Task: estimate the r2SCAN result for Hf3Sc3Rh4In6 (space group Amm2, no. 38).
Answer: lattice constant a 6.586 Å, lattice constant b 12.86 Å, lattice constant c 7.423 Å, density 9.354 g/cm³ and mean distance to the nearest neighbour 2.814 Å

Task: estimate the HSE06 result for MnNF (space group Pmn2_1, no. 31) (pressurized to 4 GPa).
Answer: theoretical smallest direct gap 1.316 eV and largest spin moment on one atom 2.812 μB

Q: What does MACE-MPA-0 (machine-learned potential) give for LuScP2 (space group R-3m)?
A: The volume is 19.8 Å³/atom.

Task: estimate the HSEsol result for TiFe2AlO6 (space group P4/mmm, no. 123) (remark: doubtful: the cells may be in different spin or electronic states, so their differences needn't come from the stated change).
Answer: magnetic moment 0.63 μB/atom

Q: What does HSE06+D3(BJ) give for ScAuP2Se6 (space group P-31c, no. 163)?
A: The theoretical band gap is 1.99 eV.

Task: estimate the r2SCAN result for HfMnSb (space group P4/nmm, no. 129) (at the lattice parameters of TiMnSb).
Answer: mean distance to the nearest neighbour 2.591 Å and mean distance from the Hf site to its 4 nearest neighbours 2.631 Å

Experiment gives NbB2 (P6/mmm) a Debye temperature of 720 K (300 K).
Q: What does r2SCAN give for AlB2-type NbB2?
A: The elastic Debye temperature is 870.0 K.

Q: What does r2SCAN give for LiScTaCoCu2Al3 (space group Pm, no. 6) (-1.6% biaxial strain parallel to (001))?
A: The lattice constant a is 6.137 Å, the lattice constant b is 3.777 Å, the lattice constant c is 6.403 Å, the density is 6.236 g/cm³, the mean distance to the nearest neighbour is 2.463 Å and the shortest distance from Li to its first shell of neighbours is 2.569 Å.